1. a free-standing (-101) film of 8 cation layers cut from monoclinic (P21/c) Hf0.5Zr0.5O2, Hf and Zr in alternate planes, with 1 HCl taken up on each face per 35 Å² cell: r2SCAN+rVV10 (remark: not checked against measurements) cation layer 1–2 spacing (surface layer = 1, avg. of both sides) 1.871 Å, cation layer 2–3 spacing (surface layer = 1, avg. of both sides) 2.039 Å, cation layer 3–4 spacing (surface layer = 1, avg. of both sides) 1.986 Å, cation layer 4–5 spacing (surface layer = 1, avg. of both sides) 1.972 Å
2. Ta2N (P-3m1): DFT (r2SCAN) (remark: not checked against measurements) ρλ along the a axis at constant λ 11.5 ×10⁻¹⁶ Ω m², ρλ along the c axis at constant λ 7.38 ×10⁻¹⁶ Ω m², directionally averaged resistivity–mean free path product, constant-λ approximation 9.68 ×10⁻¹⁶ Ω m²
3. an O vacancy with added N near the interface of amorphous HfO2 on amorphous InGaZn4O7, 6.7 Å into the amorphous InGaZn4O7 from interface 1: hybrid DFT (HSE06) (remark: one site in one model; shallow levels aren't counted; includes a wider rearrangement of the stack) stable charge state at the VBM of amorphous InGaZn₄O₇ 3 e, stable charge q with the Fermi energy at the amorphous InGaZn₄O₇ conduction-band edge -1 e
4. β-Si3N4(0001) with 6.0 Cl and 6.0 NH per nm², surface Si atom (bonded to 4 N; 3.2 Å below the surface's top heavy atom; one of 9 alike): r2SCAN+rVV10 d_min(Si–N) 1.70 Å, d_max(Si–N) 1.74 Å
5. decomposition of surface-bound SiH₄ to surface-bound SiH₃ and H on Mo(110) with 3.6 coadsorbed Br atoms per nm², supercell area of 1.12 nm²: harmonic transition-state theory on RPBE//rev-vdW-DF2 log10 γ (reaction probability per gas-phase collision with the surface, no blocking by the layer, 300 °C) 0.0
6. amorphous InGaZnO4 of low density (4.75 g/cm³), O atom (bonded to 2 In and 1 Ga; 3.17 Å from the defect) at an O vacancy holding one H (charge +1; as H on metal; the missing O was bonded to 1 In, 2 Ga and 1 Zn; nearest metals Ga at 1.9 Å, Ga at 2.2 Å, In at 2.3 Å, Zn at 2.5 Å and Ga at 3.0 Å): LAK on r2SCAN geometries (remark: such values missed their lab check; a learned potential made the glass) C_Q (e²qQ/h) of ¹⁷O 5.79 MHz
7. gas-phase reaction Nb(CH3)3Cl2 → Nb(CH3)Cl2 + C2H6: r2SCAN-D4//PBE0-D3(BJ) (remark: not checked against measurements) molar reaction enthalpy at 298 K 96.0 kJ mol⁻¹
8. reaction AlH(CH₃)₂I* + ScI₂* → Al(CH₃)₂I* + ScHI₂* on the Al/Sc-terminated Al₃Sc(111) surface: r2SCAN+rVV10//rev-vdW-DF2 (remark: this method puts whole depositions too far uphill) reaction energy with each species adsorbed separately -0.18 eV
9. Ni(CH₃C(O)CC(CH₃)O) on the Al/Ni-terminated NiAl(110) surface: rev-vdW-DF2 shortest bond from adsorbate Ni to surface Ni 2.30 Å, shortest Ni-Al distance (adsorbate Ni, surface Al) 2.33 Å, shortest O-Al distance (adsorbate O, surface Al) 1.86 Å, shortest C-Ni distance (adsorbate C, surface Ni) 2.03 Å, maximum C-C bond length within the adsorbate 1.50 Å, longest carbon-oxygen bond length in the adsorbate 1.34 Å
10. the reaction CCHCHCHCCHCH2CO* → CH2CHCCHCHCHC* + CO* on Rh(111): rev-vdW-DF2 (remark: not checked against measurements) reaction energy with each species adsorbed separately -0.89 eV
11. OH-covered amorphous HfO₂ (6.7 nm⁻²) at a HCl coverage of 5.0 nm⁻², 1.20 nm² supercell: r2SCAN+rVV10 (remark: a rebuilt layer, which a real surface needn't reach; from a provisional projection; one patch of a glass that a learned potential made) initial mean ICOHP of intact O–Hf backbonds, surface O later bonded to 1 added H -4.55 eV, ⟨ICOHP⟩ of intact O–Hf backbonds, after modification, surface O with 1 added H -3.14 eV
12. dissociative electron attachment to gas-phase CoBr₃ yielding CoBr₂⁻ + Br: CCSD(T)//ωB97X-D3(BJ) (remark: not checked against measurements; some of this molecule's thresholds have a large triples correction) thermochemical reaction threshold ΔE(0 K) -1.27 eV
13. a-InGaZnO (In:Ga:Zn = 2:1:2), O atom (bonded to 1 In, 1 Ga and 1 Zn; 3.04 Å from the defect) at an O vacancy holding one H (charge +1; as H on metal; the missing O was bonded to 2 In, 1 Ga and 1 Zn; nearest metals Zn at 1.9 Å, In at 2.2 Å, Ga at 2.4 Å, In at 2.6 Å and Zn at 3.1 Å): DFT (r2SCAN) (remark: such values missed their lab check; a learned potential made the glass; the sign means little, as η is near 1) C_Q (e²qQ/h) of ¹⁷O 4.16 MHz, electric field gradient asymmetry parameter 0.91
14. interstitial N at the coincidence interface of B20 CoSi(001) with N-terminated TiN(111), 1 solute per 1.15 nm², 6:15 surface unit cell match, twist angle 0°, TiN strain 1.5% and -2.4%: DFT (r2SCAN) (remark: this method missed its lab check; an idealized interface, with no sites tried inside the TiN; may not be fully relaxed; the host has moments that may be an artifact; the interface was relaxed in a higher electronic state) Rice-Wang ΔW_sep per solute, solute retained on the cleaved TiN surface (< 0 embrittling) 0.88 eV, change in interfacial work of separation ΔW_sep per area, solute on the TiN side after fracture 0.12 J/m2
15. gas-phase ion-pair formation e⁻ + SiCl3(acac) → SiCl2(acac)⁺ + Cl⁻ + e⁻, acac: acetylacetonato: B2GP-PLYP-D3(BJ)//ωB97X-D3(BJ) (remark: not checked against measurements) thermochemical reaction threshold ΔE(0 K) 5.34 eV
16. amorphous WO3 with 4.1 OH per nm² (a model of tungsten's native oxide) versus amorphous SiO2 with 4.1 OH per nm², initial uptake of MoCl5 after the inhibitor bis(dimethylamino)dimethylsilane (100 Pa; a layer with a one-molecule gap in each cell wherever it stays), precursor at 10 Pa: transition-state theory on HSE06-D3(BJ)//r2SCAN+rVV10 (no better than guessing on published processes) (remark: r2SCAN+rVV10 missed its lab check on sticking probabilities; first steps on ideal surfaces, not a film's selectivity; one patch of a glass that a learned potential made; the slab has a lower form; this approach missed its lab check on selectivity; uptake on oxidised W is rough) log10 of the uptake rate on oxidised W over that on SiO₂ at 250 °C 5.3
17. Si₂H₆_ad + I_ad → SiH₃SiH₂_ad + HI_ad on TiSi(210) (Si-terminated, b < c < a): harmonic transition-state theory on optB88-vdW//rev-vdW-DF2 (remark: the same calculation in rev-vdW-DF2 missed its lab check on barriers; an adsorbate has partly split; the barrier may be far too high, as the path may not begin at the reactant's lowest pose; only an estimate, as no saddle converged) lg(kf/s⁻¹) at 200 °C, site-normalised, unit coverages -6.0, lg(kf/s⁻¹) at 300 °C, site-normalised, unit coverages -2.4, lg(kf/s⁻¹) at 400 °C, site-normalised, unit coverages 0.2
18. zinc-blende GaP (F-43m), vacancy of P, charge +2, spin 1/2, about C3v symmetry, nucleus: Ga with 4 P at 2.35 to 2.40 Å, 3.66 Å from the atom with the most spin, mean of 6 alike: DD-PBE0 on HSE06 geometries (remark: this charge is never the stable one; the isotropic part lacks core polarization) A_iso(⁶⁹Ga) 23.2 MHz, b(⁶⁹Ga) (axial hf term, A∥ = a + 2b) 1.45 MHz
19. 56.4° [111] asymmetric tilt grain boundary (5̄ 9 4̄)/(1̄8 7 11) in fcc Ir: RPBE (remark: not checked against measurements; may depend on the cell's size) interfacial energy of the grain boundary 1.31 J/m2
20. Cu(111) (clean surface), reaction HfCp(NMe2)3 → Hf(C5H5)(NMe2)2* + NMe2* (HfCp(NMe2)3 = (cyclopentadienyl)tris(dimethylamido)hafnium) at a full inhibitor layer of 3-hexyne (bound by hexyne → C6H9* + ½ H2; 2.7 per nm²), less one molecule per cell,, surface cell area 1.48 nm²: r2SCAN+rVV10 (remark: not checked against measurements; an unconfirmed saddle; the inhibitors move aside, over an unknown barrier) ETS relative to the separated reactants 0.76 eV, Ea from the adsorbed state 1.76 eV, ETS(inhibited) − ETS(uninhibited), each at its best site 1.53 eV
21. clean TiN(100), F atom (bonded to Hf, and to Ti of the surface; one of 4 alike) of intact adsorbed HfF4, coverage 0.86 × 10¹⁴ cm⁻²: RPBE ΔSCF on r2SCAN+rVV10 geometries (remark: its lab check passed, but had no case like this) binding energy Eb of the fluorine 1s level with respect to the Fermi energy after calibration to one experimental line 685.70 eV
22. ZrSi2 (Cmcm), randomly placed Zr atoms on Si sites, 2.9 per 100 lattice sites, or 4% of the Si sites: r2SCAN on PBEsol geometries (remark: many defects may have changed form on relaxing) DOS at EF 0.25 states/(eV atom)
23. O vacancy in the vicinity of the a-InGaZnO₄/a-Al₂O₃ interface, layer: amorphous Al₂O₃, distance from interface 2: 4.2 Å, bonded atoms: 3 Al: hybrid DFT (HSE06) (remark: one site in one model; one charge is only metastable; not converged with the cell's size; this method missed its lab check; includes rebonding) unrelaxed trap level (0 → +1, initial-state geometry) above the valence band top of amorphous InGaZnO₄ 1.05 eV, energy gained by relaxing the defect in charge state +1 from the geometry of charge state 0 2.87 eV, mass-weighted displacement ΔQ between charge states +1 and 0 12.1 amu^½ Å
24. clean W(110) vs. a-Si₃N₄ bearing 4.3 NH₂/nm² and 4.3 NH/nm², initial uptake of tetrakis(dimethylamido)hafnium after the inhibitor trimethylamine (100 Pa; a layer with a one-molecule gap in each cell wherever it stays), precursor partial pressure 10 Pa: transition-state theory on r2SCAN+rVV10 (no better than guessing on published processes) (remark: this method missed its lab check on sticking probabilities; first steps on ideal surfaces, not a film's selectivity; one patch of a glass that a learned potential made; the slab has a lower form; this approach missed its lab check on selectivity) log10 of the uptake rate ratio of W(110) to Si₃N₄ at 150 °C -8.2, log10 of the uptake rate ratio of W(110) to Si₃N₄ at 250 °C -7.0, log10 of the uptake rate ratio of W(110) to Si₃N₄ at 350 °C -6.0
25. amorphous indium gallium zinc oxide (In:Ga:Zn = 1:1:2 in atomic ratio) with interstitial oxygen, site geometry at q = 0: peroxide, O(1)–Zn 1.96 Å, O(1)–In 2.16 Å, O(2)–Zn 2.00, 2.25 Å: HISS (remark: a learned potential made the glass; not checked against measurements, and a related check on crystals missed; a single hole may be bound too weakly; one site in one model) U_eff -1.28 eV
26. Pca2_1 ZrO₂ (010) slab in vacuum (12 cation layers), polar axis [001], no adsorbates: one-shot HSE06 on r2SCAN+rVV10 orbitals and geometries (remark: not checked against measurements; the k-mesh can miss a band edge) average ionization potential of the two surfaces 8.12 eV, electron affinity χ (two-surface average) 2.85 eV, calculated VBM–CBM gap (counting any surface states) 5.27 eV
27. 4H-SiC, (C_Si + Va_Si) complex, 4H polytype, charge -1, Cs symmetry, local vibrational mode: the 2nd highest of 3, in a phonon gap: DFT (r2SCAN) (remark: its lab check passed, but had no case like this; the ground state's spin is unsure) harmonic frequency 685 cm^-1, harmonic LVM frequency (defect carbon as ¹³C instead of ¹²C) 681 cm^-1, harmonic wavenumber for ¹²C → ¹³C substitution at a site 1.68 Å from the C atom of the defect 673 cm^-1
28. a-InGaZnO (In:Ga:Zn = 1:3:6), In atom (with a share of the trapped electrons; neighbours O at 2.19, 2.19, 2.25, 2.25 and 2.28 Å; nearest metal Zn at 3.01 Å; 3.05 Å from the defect) at interstitial H (charge -1; as a hydroxyl; nearest metals Ga at 2.3 Å, Zn at 2.4 Å, Zn at 2.7 Å, Zn at 2.8 Å and In at 3.0 Å): DFT (r2SCAN) (remark: such values missed their lab check, which had only other elements; a learned potential made the glass; metals trap two of the electrons, and in HSE06 such forms are almost never as stable as charge +1) ¹¹⁵In quadrupole coupling C_Q (eQV_zz/h) -82 MHz, electric field gradient asymmetry parameter 0.50
29. polar orthorhombic (Pca21) Hf0.5Zr0.5O2 with Ti on 25% of the cation sites, stress-free, one quasi-random Hf12Zr12Ti8O64 cell, uniform polarization reversal with oxygen crossing the cation planes, through Pbcm: DFT (LDA) (remark: not checked against measurements) barrier height for polarization switching 101.4 meV per formula unit, energy difference between the reversed and initial states at fixed dopant positions -1.2 meV per formula unit, half the switched polarization along c 67.7 μC cm⁻²
30. dissociation of adsorbed SiCl₂F₂ into SiClF₂* and Cl* on Si-terminated Mo₃Si(110): harmonic transition-state theory on optB88-vdW//rev-vdW-DF2 (remark: the same calculation in rev-vdW-DF2 missed its lab check on barriers; DFT didn't follow the whole path) decadic logarithm of the forward rate coefficient in s⁻¹ at 200 °C 8.2, decadic logarithm of the forward rate coefficient in s⁻¹ at 300 °C 8.8, decadic logarithm of the forward rate coefficient in s⁻¹ at 400 °C 9.3, log10 of the reverse rate constant in s⁻¹ at 300 °C, per site at unit coverages 0.6, reactive sticking coefficient at 300 °C (log10) -3.7
31. the gas-phase ligand exchange Ga(C2H5)3 + SiH2Cl2 → Ga(C2H5)2Cl + SiH2ClCH2CH3: PW6B95-D3(BJ)//ωB97X-D3(BJ) (remark: not checked against measurements) ΔH of reaction at 298 K -74.6 kJ mol⁻¹
32. hydroxylated (101) face of α-cristobalite (SiO₂) bearing 4.9 Q³ silanols per nm², etch step (*O)2SnF2 + H2O(g) → (*O)SnF2(OH) + *OH (H2O breaking the Sn-O back bond; once the site has reacted with 1 HF; Sn in place of the reacting Si atom; the site also has a dative bond to *OH), cell area 1.63 nm²: r2SCAN+rVV10 (remark: charges from the smooth valence density) total Bader charge of the gas-derived atoms in the adsorbed product state 0.09 e